First-principles data

compound & space group & system & functional & remark & result \\
\hline
Ga_Al near the a-Al$_2$O$_3$/a-InGaZnO$_4$ interface & - & 1.8 Å into the amorphous Al2O3 from interface 1, at a site bonded to 4 O, Fermi level at the VBM of amorphous InGaZnO4, against α-Ga and fcc Al & HISS & one site in one model; a hybrid's energy for a metal is a doubtful reference; not checked against measurements & formation energy (q = 0) 2.96 eV \\
CH$_2$OH* on F-precovered Ir(111), 13.6 F nm⁻² & - & periodic surface cell of 1.03 square nanometres & rev-vdW-DF2 & this method missed its lab check on clean surfaces & reaction energy to form it from the gases CH$_4$, H$_2$O and H$_2$ -0.34 eV; E$_{ads}$ − E$_{ads}$(clean surface), positive if weaker -1.09 eV \\
SiH$_3$* on Cl-precovered Rh(111), 7.0 Cl nm⁻² & - & periodic surface cell of 1.01 square nanometres & RPBE//rev-vdW-DF2 & the same calculation in rev-vdW-DF2 missed its lab check on clean surfaces; an adsorbed state may be short-lived & formation energy w.r.t. SiH$_4$(g) + H$_2$(g) -0.12 eV \\
water interstitial (H2O or 2 OH) in amorphous In-Ga-Zn oxide of atomic ratio In:Ga:Zn = 1:1:4 & - & at a site beside a void where it rests at charge 0 as two hydroxyls, with O bonded to Zn at 2.06 Å, Zn at 2.14 Å, In at 2.20 Å, and O bonded to Zn at 2.06 Å, In at 2.20 Å, Fermi level at the conduction band minimum, against water vapour & HSE06 & a learned potential made the glass; not checked against measurements, and a related check on crystals missed; without dispersion; one site in one model & defect formation energy, q = 0 -1.12 eV \\
Ti(CH$_3$CH(CH$_3$)O) surface species on TiN(100) whose outermost layer consists of N and Ti atoms & - & - & r2SCAN+rVV10//rev-vdW-DF2 & the same calculation in rev-vdW-DF2 missed its lab check & E$_f$ (vs. Ti(s), CH$_4$(g), H$_2$O(g), H$_2$(g)) 1.77 eV \\
interstitial Cl in amorphous Ga-Zn-O with an Ga/Zn atomic ratio of 2/1 & - & at a site where it rests at charge -1 as a chloride ion, with Cl bonded to Zn at 2.22 Å, Fermi level at the conduction band minimum, against ½Cl2 & r²SCAN & a learned potential made the glass; not checked against measurements; one site in one model & defect formation energy, q = -1 -1.26 eV \\
CH$_3$CNHCH$_2$ on Ru(0001) & - & - & r2SCAN+rVV10//rev-vdW-DF2 & the same calculation in rev-vdW-DF2 missed its lab check & reaction energy to form it from the gases CH$_4$, NH$_3$ and H$_2$ 2.32 eV \\
CCHCHCHC adsorbed on Si-terminated hexagonal MoSi2(10-11) & - & - & rev-vdW-DF2 & this method missed its lab check & formation energy w.r.t. CH$_4$(g) + H$_2$(g) 5.71 eV \\
Ta(CH3)(NH3)Cl2 adsorbed on N-terminated ε-TaN(10-11) & - & - & r2SCAN+rVV10//rev-vdW-DF2 & the same calculation in rev-vdW-DF2 missed its lab check; some starts fell apart, so it may be short-lived & formation energy (reference states: Ta(s), CH$_4$(g), HCl(g), NH$_3$(g), H$_2$(g)) -5.12 eV \\
CH$_3$CH(CH$_2$)NC on Ni(111) & - & - & optB88-vdW//rev-vdW-DF2 & the same calculation in rev-vdW-DF2 missed its lab check & reaction energy to form it from the gases CH$_4$, NH$_3$ and H$_2$ 3.96 eV \\
Ti(N(CH3)2)Cl adsorbed on Al-terminated Al3Ti(110) & - & - & r2SCAN+rVV10//rev-vdW-DF2 & the same calculation in rev-vdW-DF2 missed its lab check; may include the slab's own magnetism; the program warned about an electronic state & formation energy (reference states: Ti(s), CH$_4$(g), NH$_3$(g), HCl(g), H$_2$(g)) -1.34 eV \\
H_i point defect near the interface of a-Al$_2$O$_3$ on a-InGaZn$_4$O$_7$ & - & on the a-Al$_2$O$_3$ side, 0.8 Å from interface 1, bonds: 1 O at charge +1, 1 Ga at charge -1, Fermi level at the valence band maximum of a-InGaZn$_4$O$_7$, chemical potential from H$_2$ molecules & HSE06 & one site in one model; not checked against measurements & formation energy (q = +1) -2.71 eV \\
Al(Me-amd)Cl adsorbed on Al-terminated θ-CuAl2(001) & - & Me-amd: N,N'-dimethylacetamidinate & rev-vdW-DF2 & this method missed its lab check & formation energy (reference states: Al(s), CH$_4$(g), NH$_3$(g), HCl(g), H$_2$(g)) 0.66 eV \\
Me-amd adsorbed on Cu(111) & - & Me-amd: N,N'-dimethylacetamidinate & RPBE//rev-vdW-DF2 & the same calculation in rev-vdW-DF2 missed its lab check & reaction energy to form it from the gases CH$_4$, NH$_3$ and H$_2$ 5.76 eV \\
amorphous indium gallium oxide (3:1 In:Ga) with one O replaced by Cl & - & O site whose first shell was In at 2.15, 2.16, 2.17 and 2.21 Å, electron chemical potential at the CBM, atomic chemical potentials set by ½Cl$_2$ and ½O$_2$ & HISS & a learned potential made the glass; not checked against measurements; one site in one model & defect formation energy, q = +1 2.99 eV; defect formation energy, q = -1 4.12 eV \\
CH$_2$CH(C)O on Mo(321) & - & - & r2SCAN+rVV10//rev-vdW-DF2 & the same calculation in rev-vdW-DF2 missed its lab check & reaction energy to form it from the gases CH$_4$, H$_2$O and H$_2$ 1.66 eV \\
interstitial chlorine in amorphous In$_2$O$_3$ & - & at a site where it rests at charge -1 as a chloride ion, with Cl bonded to In at 2.67 Å, In at 2.73 Å, In at 2.75 Å, In at 2.77 Å, In at 2.90 Å, Fermi level at the conduction band minimum, against ½Cl2 & HISS & a learned potential made the glass; not checked against measurements; one site in one model & defect formation energy, q = -1 -0.71 eV \\
Zr & P63/mmc & neutral Zr vacancy & r²SCAN & not checked against measurements & energy of formation 2.29 eV \\
interstitial F in amorphous In-Ga-O with an In/Ga atomic ratio of 1/1 & - & fluoride site at q = -1, F–Ga bond lengths 1.96 and 1.96 Å, Fermi level at the CBM, referenced to ½F$_2$ & HSE06 & a learned potential made the glass; not checked against measurements; one site in one model & defect formation energy, q = -1 -2.67 eV \\
P adatom on the Al-terminated (100) surface of RuAl & - & - & optB88-vdW//rev-vdW-DF2 & the same calculation in rev-vdW-DF2 missed its lab check & formation energy w.r.t. PH$_3$(g) + H$_2$(g) -1.29 eV \\
NbF$_2$* on Si-terminated NbSi$_2$(10$\bar{1}$2) & - & - & rev-vdW-DF2 & this method missed its lab check; the surface itself rearranges & formation energy, ΔE$_{form}$, using solid Nb, HF gas and H$_2$ gas as references -2.73 eV \\
cyclo[CCHCHCHCH] adsorbed on Si-terminated CoSi2(111) precovered with 16.1 Si per nm² & - & periodic surface cell of 1.12 square nanometres & optB88-vdW//rev-vdW-DF2 & the same calculation in rev-vdW-DF2 missed its lab check on clean surfaces & formation energy w.r.t. CH$_4$(g) + H$_2$(g) 5.78 eV; E$_{ads}$ − E$_{ads}$(clean surface), positive if weaker 0.13 eV \\
H interstitial near the interfaces of Hf$_{0.5}$Zr$_{0.5}$O$_2$ on SiO$_2$ on Si(001) & - & 4.8 Å into the amorphous Hf0.5Zr0.5O2 from interface 2, the first interface of SiO2 with Hf0.5Zr0.5O2, bonded to 1 O at charge +1, bonded to 1 Hf + 2 Zr at charge -1, Fermi level at the VBM of Si, against H2 molecules & HISS & one site in one model; not checked against measurements & formation energy (q = +1) 0.08 eV; formation energy (q = -1) 0.87 eV \\
EtCp adsorbed on Ni/Si-terminated NiSi(010) (axes b < a < c) & - & - & optB88-vdW//rev-vdW-DF2 & the same calculation in rev-vdW-DF2 missed its lab check & formation energy w.r.t. CH$_4$(g) + H$_2$(g) 5.22 eV \\